Within optB88-vdW, the (100) face of BaZrIr (space group P4/nmm, No. 129) (film thickness 11.7 Å) is found to have a density of states N(E) averaged over approximately EF ± 0.2 eV of 1.196 states/eV per atom.
Mn3Ga4 (space group R-3m, No. 166) was studied in HSE06 hybrid DFT, where its density of states N(E) averaged over approximately EF ± 0.2 eV equals 0.251 states/eV per atom, its spin polarisation near the Fermi level equals -1.19 % and its maximum site-projected spin moment equals 3.819 μ_B.
Within MS-PBEl, the (010) face of B19′ TiPd (film thickness 13.6 Å) is found to have a density of states N(E) averaged over approximately EF ± 0.2 eV of 1.168 states/eV per atom.
Within r2SCAN meta-GGA, the (100) surface of SrAuIn (space group Pnma) (3.8 Å film) is found to have a density of states N(E) averaged over approximately EF ± 0.2 eV of 0.811 states/eV per atom.
Within r2SCAN meta-GGA, the (11-20) face of TiCoAl2 (space group R3m, No. 160) (film thickness 5.7 Å) is found to have a density of states N(E) averaged over approximately EF ± 0.2 eV of 0.887 states/eV per atom.
The (100) face of Ir3Rh (space group I4/mmm, No. 139) (film thickness 7.6 Å) was studied in HSE06 hybrid DFT, where its density of states N(E) averaged over approximately EF ± 0.2 eV equals 1.266 states/eV per atom.
The (010) face of FeCo5Al6 (space group Cmmm, No. 65) (film thickness 18.0 Å) was studied in r2SCAN meta-GGA, where its density of states N(E) averaged over approximately EF ± 0.2 eV equals 0.388 states/eV per atom.
The (100) face of Zr2Te (space group C2/m, No. 12) (film thickness 22.8 Å) was studied in vdW-DF3-opt1, where its density of states N(E) averaged over approximately EF ± 0.2 eV equals 0.940 states/eV per atom.
Within r2SCAN meta-GGA, the (100) face of Sc2Si3 (space group Fdd2, No. 43) (film thickness 6.7 Å) is found to have a density of states N(E) averaged over approximately EF ± 0.2 eV of 0.454 states/eV per atom.
Within BLYP, VCrFeSi (space group F-43m, No. 216) is found to have a density of states N(E) averaged over approximately EF ± 0.2 eV of 0.762 states/eV per atom, a mean magnitude of the group velocity on the Fermi surface of 1.971 10⁵ m/s, a spin polarisation near the Fermi level of -60.89 % and a maximum site-projected spin moment of 0.741 μ_B.
The (110) face of HfTiTaPd (space group P4mm, No. 99) (film thickness 6.8 Å) was studied in r²SCAN+SOC, where its density of states N(E) averaged over approximately EF ± 0.2 eV equals 1.135 states/eV per atom.
The (100) face of ZrAl2Si (space group I4/mmm, No. 139) (film thickness 3.8 Å) was studied in HSE06 hybrid DFT, where its density of states N(E) averaged over approximately EF ± 0.2 eV equals 0.522 states/eV per atom.